DFT results

RPBE//rev-vdW-DF2 predicts that the reaction Ru(C6H6)(chd)* → Ru(cyclo[CH2CHCHCHCHCH])(C6H6)* + H* on Ru(0001) precovered with 1.3 chd per nm² (1.59 nm² cell, chd: 1,3-cyclohexadiene) (remark: the search may have missed a lower arrangement of the layer; any barrier to entering the layer is left out) has an energy of the transition state relative to the gas-phase reactant of 1.45 eV.

optB88-vdW//rev-vdW-DF2 predicts that the reaction MoCp(CO)2(NO)* → Mo(CO)2(NO)* + (Cp)* on Mo(110) precovered with 1.1 (Cp) per nm² (slab cell with a surface area of 1.75 nm²) (remark: the same calculation in rev-vdW-DF2 missed its lab check on clean surfaces' barriers; DFT didn't follow the whole path) has an energy of the transition state relative to the gas-phase reactant of -3.40 eV.